Computed values

compound	space group	system	method	remark	result
Na2Ag2Br3I	P4/mmm, #123	-	vdW-DF-cx	-	highest zone-centre vibration of the computed cell 217.5 cm⁻¹
SiGe	Pmna	-	PBEsol	-	highest zone-centre vibration of the computed cell 487.4 cm⁻¹
YCuSnSe2S	Cc, #9	-	CAM-B3LYP	-	highest zone-centre vibration of the computed cell 276.1 cm⁻¹
CsKAuP	P21/m, #11	-	HSE06	-	highest zone-centre vibration of the computed cell 303.1 cm⁻¹
Ru2Ni4Al3Ge3	I4/mmm, #139	-	SevenNet-0 (machine-learned potential)	-	highest zone-centre vibration of the computed cell 306.7 cm⁻¹
In2Ge2O7	P21/c, #14	-	MACE-MPA-0+D3(BJ) (machine-learned potential)	-	highest zone-centre vibration of the computed cell 962.8 cm⁻¹
Ag2Cu4AsPS8	Pm, #6	-	HSE06	-	highest zone-centre vibration of the computed cell 518.7 cm⁻¹; energy of mixing from AgCu2PS4 and AgCu2AsS4 in the Pmn21 structure 1.333 meV/atom
HgSe	Cmc21, #36	-	LDA	-	highest zone-centre vibration of the computed cell 202.5 cm⁻¹
wurtzite ZnSe	P63mc, #186	-	r2SCAN	-	highest zone-centre vibration of the computed cell 222.1 cm⁻¹
PtSe2O8	C2/m	-	r²SCAN+D3(BJ)	doubtful: it relaxed to a cell whose proportions differ from the given one's by over 8%	highest zone-centre vibration of the computed cell 1017 cm⁻¹
MgInIBrCl	Pmmm, #47	-	vdW-DF	-	highest zone-centre vibration of the computed cell 304.5 cm⁻¹
Co2Ni3Cu	P4/mmm, #123	-	PET-OMat-S (machine-learned potential)	-	highest zone-centre vibration of the computed cell 279.5 cm⁻¹
HfZr2S6	P-31m	-	r²SCAN+D3(BJ)	-	highest zone-centre vibration of the computed cell 330.8 cm⁻¹; energy of mixing from HfS2 and ZrS2 in the P-3m1 structure 0.671 meV/atom
K2ZnSe2	Immm, #71	-	PBEsol	-	highest zone-centre vibration of the computed cell 197.3 cm⁻¹
SnGeO2	P21	-	PET-OMat-S (machine-learned potential)	-	highest zone-centre vibration of the computed cell 454.9 cm⁻¹; energy of mixing from SnO and GeO in the P213 structure -9.920 meV/atom
KYIn2I5Cl	P1	-	HSE06	-	highest zone-centre vibration of the computed cell 247.4 cm⁻¹; energy of mixing from KYIn2Cl6 and KYIn2I6 in the R3 structure 0.212 meV/atom
CsKAgSb	Ama2	-	HSE06	-	highest zone-centre vibration of the computed cell 184.7 cm⁻¹; energy of mixing from K2AgSb and Cs2AgSb in the Cmcm structure 20.60 meV/atom
TlCu3S2	C2/m, #12	-	PBEsol	-	highest zone-centre vibration of the computed cell 331.9 cm⁻¹
antiperovskite Ca3SnO	Pm-3m, #221	-	LDA	-	highest zone-centre vibration of the computed cell 368.9 cm⁻¹
NiSn3Pb	C2221, #20	-	PET-OMat-S (machine-learned potential)	-	highest zone-centre vibration of the computed cell 182.9 cm⁻¹
Sb3PS2Se4	Cm	-	r²SCAN+D3(BJ)	doubtful: it relaxed to a cell whose proportions differ from the given one's by over 8%	highest zone-centre vibration of the computed cell 467.7 cm⁻¹
Tl3In2P3S3	Pmm2, #25	-	PBEsol	-	highest zone-centre vibration of the computed cell 328.0 cm⁻¹; energy of mixing from In5P3S3 and Tl5P3S3 in the Pmm2 structure 9.667 meV/atom
HfSnS4	P2/m, #10	-	rVV10	-	highest zone-centre vibration of the computed cell 318.2 cm⁻¹; energy of mixing from HfS2 and SnS2 in the P-3m1 structure 57.39 meV/atom
Sr6Bi3IBr2	C2/m	-	HSE06	-	highest zone-centre vibration of the computed cell 133.8 cm⁻¹; energy of mixing from Sr2BiI and Sr2BiBr in the R-3m structure 3.697 meV/atom
B8 MgO	-	-	PBEsol	-	highest zone-centre vibration of the computed cell 623.8 cm⁻¹
Sr2WO5	C2/c	-2.4% biaxial strain in the (001) plane	PET-OMAD-S (machine-learned potential)	-	highest zone-centre vibration of the computed cell 850.0 cm⁻¹; energy relative to the unstrained cell 8.712 meV/atom; mean in-plane stress, positive in tension -4.256 GPa
CaPbZr2O6	Imm2, #44	-	HSE06	-	highest zone-centre vibration of the computed cell 790.9 cm⁻¹
ordered CdS0.2Te0.8	Imm2, #44	-	r2SCAN	-	highest zone-centre vibration of the computed cell 258.4 cm⁻¹
Ra2SeF2	I4/mmm, #139	-	PBEsol	-	highest zone-centre vibration of the computed cell 281.5 cm⁻¹
Ga2TeSe2	Cm, #8	-	PET-OMAD-S+D3(BJ) (machine-learned potential)	-	highest zone-centre vibration of the computed cell 287.9 cm⁻¹
SiSe2	P21/c, #14	-	rVV10	-	highest zone-centre vibration of the computed cell 447.0 cm⁻¹
YGaO2S	P4mm, #99	-	MACE-MPA-0+D3(BJ) (machine-learned potential)	-	highest zone-centre vibration of the computed cell 649.2 cm⁻¹